r2SCAN predicts that Ca2FeIr5B2 (P4/mbm) has a cell volume per atom of 13.9 A^3/atom.
r2SCAN+rVV10 gives Ba2Mg2Al15 (R-3m) a G-modulus of 35 GPa and a modulus of elasticity in tension of 89 GPa.
HSE06 gives Rh2O3(II)-type indium oxide an enthalpy of formation of -1.58 eV atom⁻¹. Experimentally, In2O3 (Ia-3) has a formation enthalpy of -930.9 kJ/mol (298 K).
r2SCAN+rVV10 predicts that rubidium metatitanate (Rb2TiO3) (Cmcm) (spin-unpolarized) has a cell volume per atom of 17.1 A^3/atom.
r2SCAN predicts that SrAg6Ge2 (P4/mmm) has an enthalpy of formation of -0.17 eV atom⁻¹.
r2SCAN+rVV10 gives TlCuTe (P-6m2) a G-modulus of 16 GPa and a modulus of elasticity in tension of 41 GPa.
G0W0 from r2SCAN predicts that 4H-SiC (P63mc) (start: r²SCAN, carriers: electrons) has a minimum eigenvalue of the G0W0 electron effective mass tensor of 0.32 m_e, a me* (G0W0, heaviest direction) of 0.36 m_e, an assured electron DOS mass mde from one-shot GW of 0.73 m_e, a G0W0 Fermi surface complexity factor for electrons of 3 and an assured electron Fermi-surface complexity factor Nv*K* at the G₀W₀ level of 3.
r2SCAN predicts that sulfur at an interstitial site in Y2HfN3 (Immm) has a M_tot(host cell + one S atom) − M_tot(host cell) of 0.00 Bohr magnetons.